Hg2P2Se6 in C2/c, No. 15, Se vacancy defect, frac. coords [0.21, 0.11, 0.16], Wyckoff symbol 8f / r²SCAN+rVV10 with HSE06 band edges / no-phonon line energy for hole trapping by the defect in charge state -2: 1.63 eV / relaxation energy for hole capture in charge state -2: 0.42 eV / mean energy of the phonons coupled to hole capture by a centre of charge -2: 13 meV / lower-bound estimate of the Huang–Rhys parameter S for hole trapping in charge state -2: 31.6 / crossing-point barrier for nonradiative multiphonon hole capture by the center in charge state -2: 0.88 eV / peak emission energy Eem for hole capture at charge -2 (if radiative): 1.21 eV